| Compound | Case | Theory | Remark | Result |
|---|---|---|---|---|
| clean α-Al2O3(0001) slab | surface Al atom (bonded to 3 O, and to S of the adsorbate; 0.3 Å above the adsorbate-free surface's top heavy atom) beside intact adsorbed MeSH, coverage 0.73 × 10¹⁴ cm⁻² | HSE06 ΔSCF on r2SCAN+rVV10 geometries | its lab check passed, but had no case like this | XPS chemical shift of Al 2p3/2 from the substrate component -0.21 eV |
| AlN(0001), with NH2 on three in four of the top Al atoms and NH3 on the rest | Al atom (bonded to 2 C and Cl, and to N of the surface) of intact adsorbed AlMe2Cl, coverage 1.00 per nm² | r2SCAN ΔSCF on r2SCAN+rVV10 geometries | its lab check passed, but had no case like this; the slab has an unscreened polarization field; the slab's own field lowers the top's lines by roughly 0.55 eV against the substrate's | XPS chemical shift of Al 2p3/2 from the substrate component -0.35 eV; initial-state component of the Al 2p3/2 binding energy shift with respect to the substrate line -0.81 eV |
| clean NiAl(110) surface | surface Al atom (bonded to 6 Ni and 2 Al, and to N of the adsorbate; 0.2 Å above the adsorbate-free surface's top heavy atom) beside intact adsorbed N2H4, coverage 1.08 × 10¹⁴ cm⁻² | r2SCAN ΔSCF on r2SCAN+rVV10 geometries | its lab check passed, but had no case like this | XPS chemical shift of Al 2p3/2 from the substrate component 0.25 eV; initial-state component of the Al 2p3/2 binding energy shift with respect to the substrate line 0.33 eV; core-hole screening contribution to the Al 2p3/2 BE shift relative to the substrate signal -0.08 eV |
| clean RuAl(110) surface | surface Al atom (bonded to 6 Ru and 3 Al, and to F of the adsorbate; level with the adsorbate-free surface's top heavy atom) beside reacted MoF6 (split into F5Mo (on Al and Ru) and F (on Al and Ru)), coverage 1.00 × 10¹⁴ cm⁻² | RPBE ΔSCF on r2SCAN+rVV10 geometries | its lab check passed, but had no case like this; other products may be lower | XPS chemical shift of Al 2p3/2 from the substrate component 0.63 eV |